Calculated properties

r2SCAN gives Mg3Ir2Cu (Cmmm) an electrons per atom (filled shells, Ir 5d) of 8.7, a band centre from the Fermi level (filled shells, Ir 5d) of -2.14 eV, an electrons per atom (filled shells, Cu 3d) of 9.8 and a band centre from the Fermi level (filled shells, Cu 3d) of -3.03 eV.
r2SCAN+rVV10 gives Rb2TcBr5Cl (I4mm) an electrons per atom (filled shells, Cl 3p) of 5.5 and a band centre from the valence band top (filled shells, Cl 3p) of -2.16 eV.
r2SCAN predicts that YCoGa4 (Cmcm) has an electrons per atom (filled shells, Ga 4p) of 2.1 and a band centre from the Fermi level (filled shells, Ga 4p) of -3.60 eV.
r2SCAN predicts that La2Ni3RuSi4 (P-4m2) has an electrons per atom (filled shells, Ru 4d) of 7.5, a band centre from the Fermi level (filled shells, Ru 4d) of -2.71 eV, an electrons per atom (filled shells, Si 3p) of 2.9 and a band centre from the Fermi level (filled shells, Si 3p) of -3.40 eV.
r2SCAN predicts that NbPd9Sn2 (P4/mmm) has an electrons per atom (filled shells, Nb 4d) of 3.9, a band centre from the Fermi level (filled shells, Nb 4d) of -3.67 eV, an electrons per atom (filled shells, Pd 4d) of 9.3, a band centre from the Fermi level (filled shells, Pd 4d) of -3.43 eV, an electrons per atom (filled shells, Sn 5s) of 1.4 and a band centre from the Fermi level (filled shells, Sn 5s) of -8.07 eV.
r2SCAN gives La3Ni2Si4 (C2/m) an electrons per atom (filled shells, Si 3p) of 2.9 and a band centre from the Fermi level (filled shells, Si 3p) of -2.80 eV.
r2SCAN predicts that Ni3Pd (I4/mmm) has an electrons per atom (filled shells, Ni 3d) of 8.8, a band centre from the Fermi level (filled shells, Ni 3d) of -2.17 eV, an electrons per atom (filled shells, Pd 4d) of 9.3 and a band centre from the Fermi level (filled shells, Pd 4d) of -3.78 eV.
r2SCAN predicts that Pd6Cu2Zn (C2/m) has an electrons per atom (filled shells, Pd 4d) of 9.4, a band centre from the Fermi level (filled shells, Pd 4d) of -2.56 eV, an electrons per atom (filled shells, Cu 3d) of 9.8, a band centre from the Fermi level (filled shells, Cu 3d) of -2.06 eV, an electrons per atom (filled shells, Zn 3d) of 10 and a band centre from the Fermi level (filled shells, Zn 3d) of -6.95 eV.
r2SCAN predicts that TbIrSi3 (I4mm) has an electrons per atom (filled shells, Tb 5d) of 2.2, a band centre from the Fermi level (filled shells, Tb 5d) of -3.55 eV, an electrons per atom (filled shells, Ir 5d) of 8.1, a band centre from the Fermi level (filled shells, Ir 5d) of -4.15 eV, an electrons per atom (filled shells, Si 3p) of 2.7 and a band centre from the Fermi level (filled shells, Si 3p) of -4.53 eV.
r2SCAN+U gives Fe2TiO4 (ferrous orthotitanate) (C2/c) an electrons per atom (filled shells, Fe 3d) of 6.2, a band centre from the valence band top (filled shells, Fe 3d) of -3.76 eV, an electrons per atom (filled shells, Ti 3d) of 1.9, a band centre from the valence band top (filled shells, Ti 3d) of -5.17 eV, an electrons per atom (filled shells, O 2p) of 5.1 and a band centre from the valence band top (filled shells, O 2p) of -4.57 eV.
r2SCAN+U predicts that KSr2UO5 (Immm) has an electrons per atom (filled shells, K 3p) of 6.0, a band centre from the valence band top (filled shells, K 3p) of -14.20 eV, an electrons per atom (filled shells, U 6d) of 1.7, a band centre from the valence band top (filled shells, U 6d) of -3.94 eV, an electrons per atom (filled shells, U 5f) of 2.6 and a band centre from the valence band top (filled shells, U 5f) of -1.59 eV.
r2SCAN+U predicts that Na3Mg2NpO6 (C2/m) has an electrons per atom (filled shells, Np 6d) of 1.7, a band centre from the valence band top (filled shells, Np 6d) of -4.37 eV, an electrons per atom (filled shells, Np 5f) of 3.7, a band centre from the valence band top (filled shells, Np 5f) of -1.70 eV, an electrons per atom (filled shells, O 2p) of 5.1 and a band centre from the valence band top (filled shells, O 2p) of -3.08 eV.